Simulation summary

HSE06 hybrid DFT gives the (11-20) surface plane of Al1 As4 B1 Ga2 (space group R3m) (thickness t = 9.6 Å) a mean NN distance of 2.288 Å, a film thickness t from the outermost nuclear positions of 8.574 Å and a smallest interatomic separation of 2.025 Å. HSEsol predicts that the (100) surface plane of Pt4 Si3 Sr2 (space group I-4m2) (thickness t = 4.1 Å) has a theoretical E_gap of 0.00 eV. DFT-LDA gives tin-site aluminum (next to 3 S and 3 Se) in Pt1 S4 Se4 Sn3 (space group Pm) (1 in every 6 substituted) a theoretical max. energy gap near EF of 0.396 eV and a theoretical HOMO-LUMO energy gap ΔEHL of 0.000 eV. PBEsol+SOC predicts that the (010) surface plane of Al1 La2 Si1 (space group Amm2) (thickness t = 9.0 Å) has a mean density of states in a window of roughly ±0.2 eV centred on EF of 1.030 states/eV per atom. BEEF-vdW predicts that the (010) surface plane of C6 Nb2 Ta3 V1 (space group C2/m) (thickness t = 9.3 Å) has a theoretical E_gap of 0.00 eV. DFT-LDA gives the (11-20) surface of Si3CGe2 (space group P3m1) (7.3 Å film) (remark: doubtful: it includes the strain energy of another functional's geometry) a surface formation energy of 0.81 J/m^2. r2SCAN meta-GGA gives a neutral copper monovacancy in Cu1 Nb3 (space group P4/nmm) (32-atom supercell) a mean radial displacement of the defect's first coordination shell (positive outward) of -0.008 Å and a displacement d_max of the most displaced host atom of 0.083 Å. rigid-ion Morse (force field) predicts that Ge1 Mg2 O6 Si1 (space group C2/m) has an atomic volume of 9.1 Å^3/atom.